Simulation summary

At the PBE+D3 level, a sheet of Ga2TeSe [P3m1] (3 layers) (remark: doubtful) shows a CBM depth below vacuum of 4.5 eV.

At the r2SCAN level, the ordered Ge<sub>0.5</sub>SiSn<sub>0.5</sub>C(010) surface [Cm] (3.4 Å thick) shows a CBM depth below vacuum of 3.6 eV.

According to LDA, an isolated sheet of 3R-tungsten(IV) sulfide [R3m] (layer count 1) has a CBM depth below vacuum of 4.0 eV.

At the LDA level, a film with its surfaces parallel to the (100) planes of hafnium(IV) oxide (HfO<sub>2</sub>) (about 9 Å thick, with zirconium in place of the outermost hafnium) shows a CBM depth below vacuum of 2.6 eV.